V5GaC2 (Immm), (015)-oriented surface
functional: DFT (r2SCAN)
work function: 3.82 eV

Sc3PdSi3 (Pnma)
functional: DFT (r2SCAN)
remark: the magnetic order is undecided
largest atomic moment: 0.06 μB
magnetisation: 0.02 T
size of the spin polarisation at Fermi level: 1 %
lead of parallel spins over the best other order: 1 meV per magnetic atom

CdInAlTe4 (I-4)
functional: G0W0@r2SCAN
calculated band gap by G0W0: 2.44 eV

Mn2Co3Al (Cmmm), (010)-oriented surface
functional: PET-MAD, on structures that it relaxed and DFT didn't
remark: on the MnCo side of (010), with the saddle 1.10 eV below the gas
barrier to splitting gaseous N2 by a learned potential, which relaxed the structures: 0.00 eV

Hg8Cd7MoTe8S8 (P1)
functional: r2SCAN+rVV10
largest atomic moment: 1.96 μB
magnetisation: 0.04 T

CuCd2GaTe4 (I-4)
functional: hybrid DFT (HSE06)
calculated band gap: 1.31 eV

wurtzite-derived zinc antimony nitride
functional: hybrid DFT (HSE06)
formation energy: 0.12 eV/atom

Au2In2TeSe3 (C2)
functional: r2SCAN+rVV10
density: 7.40 g/cm³
energy above competing phases: 104 meV/atom
cohesive energy: 3.25 eV/atom

KTaWO6 (Ima2)
functional: DFT (r2SCAN)
depth of the self-trapped hole's level: 2.38 eV
hole self-trapping energy: 0.917 eV

Mg3SeS2 (Cc)
functional: hybrid DFT (HSE06)
calculated band gap: 4.12 eV

ZnAl2Se4 (I-4)
functional: a search for surface states (r2SCAN)
remark: may differ on a face or cut of like energy
calculated reach of empty surface states into the gap: 0.00 eV
calculated reach of filled surface states into the gap: 1.04 eV
calculated part of the gap that surface states fill: 1.04 eV

LiLaTl (P-6m2)
functional: DFT (r2SCAN)
density: 7.17 g/cm³
energy above competing phases: 10 meV/atom
cohesive energy: 2.93 eV/atom
states at Fermi level: 0.50 per eV per atom

Sc4SiS3 (I4/mmm), nitrogen at an interstitial site (N_i)
functional: DFT (r2SCAN)
binding energy of one added N atom: 0.17 eV
volume that one added N atom takes up: 9.7 Å³
change of the cell's net moment with one N atom added: 0.00 μB

AgIn16Ge16Te47 (P1)
functional: r2SCAN+rVV10
formation energy: -0.24 eV/atom

copper(I) tetracyanoborate (P-43m), (211)-oriented surface
functional: r2SCAN+rVV10
surface energy: 0.47 J/m2

LaSnO (P-3m1)
functional: hybrid DFT (HSE06)
density: 6.39 g/cm³
energy above competing phases: 238 meV/atom

TiRhZn (P-3m1)
functional: DFT (r2SCAN)
formation energy: -0.64 eV/atom

Hf3Ti2Ge3 (P63/mcm), (10-12)-oriented surface
functional: DFT-PBEsol
surface energy: 2.23 J/m2

Ca2ZrTiSi2O10 (P-1)
functional: the study of doping limits (r2SCAN, against HSE06's band edges)
n-type doping limit below the conduction-band bottom: 0.02 eV

Hf3Cu4Si2 (P-62m)
functional: DFT-PBEsol
shear modulus: 89 GPa
Young's modulus: 225 GPa

gadolinium dioxycarbonate (Cmcm)
functional: hybrid DFT (HSE06)
calculated least direct gap: 5.84 eV
calculated band gap with spin-orbit coupling: 5.81 eV

CuSbTe (C2/m), (110)-oriented surface
functional: RPA, on RPBE's structures
adsorption energy of OH in the RPA: 0.14 eV

Mn3Al9Sn (P63/mmc)
functional: DFT (r2SCAN)
elongation of the equilibrium shape: 1
flatness of the equilibrium shape: 1.06
share of the equilibrium shape on its main form of face: 39 %
mean surface energy of the equilibrium shape: 1.012 J/m²
formation energy of a 5 nm particle: 0.055 eV per atom
sphericity of the equilibrium shape: 0.96

Sr3TlN (C2/m)
functional: DFT (r2SCAN)
volume: 31.2 Å³/atom

AgCd2GaTe2S2 (Fmm2)
functional: r2SCAN+rVV10
formation energy: -0.52 eV/atom

La2MgRhO6 (P21/c)
functional: DFT (r2SCAN)
density: 6.76 g/cm³
energy above competing phases: -34 meV/atom
cohesive energy: 6.00 eV/atom

W24Mo7Sn (Fm-3m)
functional: DFT (r2SCAN)
shear modulus: 149 GPa
Young's modulus: 384 GPa

Cr2GaN (P63/mmc)
functional: DFT (r2SCAN)
magnetic moment: 0.00 μB/atom

α-niobium hemicarbide (Pnma)
functional: r2SCAN+rVV10
magnetic moment: 0.00 μB/atom

FeNi15Sb4 (P4/mmm)
functional: DFT (r2SCAN)
shear modulus: 72 GPa
Young's modulus: 191 GPa

ZrPt2Cu (Pmmn)
functional: DFT (r2SCAN)
density: 14.40 g/cm³
energy above competing phases: -24 meV/atom
cohesive energy: 6.12 eV/atom
states at Fermi level: 0.35 per eV per atom

Zr5N2 (C2/c), (100) surface
functional: DFT-PBEsol
work function: 3.09 eV